| formula | symmetry | theory | remark | highest phonon wavenumber at q = 0 (without LO–TO splitting) [cm-1] |
|---|---|---|---|---|
| YGaN2 | R3m | PET-OMat-S (machine-learned potential) | without LO-TO splitting | 651 |